* CuZnAs (Cmc21), Si substituting for As, 1 in 8: GGA-PBEsol substitution energy E_sub 0.14 eV